## Ge$_2$SnSSe$_2$ in P$\bar{3}$m1
DFT (LDA) results
remark: doubtful: it includes the strain energy of another functional's geometry
formation enthalpy: -0.31 eV/atom

## Ti2CoAl3 in R-3m
DFT-r2SCAN results
V/N: 14.6 Å3/atom

## YAu$_2$GaAl in P4/nmm, (001) biaxial strain, ε = -0.8%
DFT-r2SCAN results
V/N: 19.4 Å3/atom

## NbRu$_3$ in P6$_3$/mmc
HISS+SOC results
theoretical band gap E$_g$: 0.00 eV
measured: NbRu3 (phase not stated): band gap 0 eV (a metal, no gap)